{"formula": "a-In-Ga-O (cation ratio In:Ga = 3:1)", "case": "hydroxyl's O at interstitial H (charge +1)", "xc": "HSE06 ΔSCF on r2SCAN geometries", "remark": "a learned potential made the glass; without the cell's charged background, about 0.2 eV higher per unit of positive charge; some sites aren't minima in HSE06; some sites include a lasting rearrangement of the glass", "O 1s BE shift vs. the defect-free film's O mean (average of 33 sites) [eV]": 1.57, "O 1s BE shift vs. the defect-free film's O mean (lowest of 33 sites) [eV]": 0.94, "maximum ΔEB(O 1s) over 33 sites, referenced to the mean for O in the defect-free film [eV]": 2.85, "site-averaged oxygen 1s core-electron binding energy shift (ΔCEBE) for the 9 sites bonded to 2 indium and 1 gallium atoms, relative to the oxygen mean in the defect-free film [eV]": 1.72, "average O 1s chemical shift for oxygen bonded to 3 In (17 sites, relative to the mean oxygen binding energy in the defect-free film) [eV]": 1.48, "site-averaged oxygen 1s core-electron binding energy shift (ΔCEBE) for the 3 sites bonded to 1 indium and 1 gallium atoms, relative to the oxygen mean in the defect-free film [eV]": 1.64}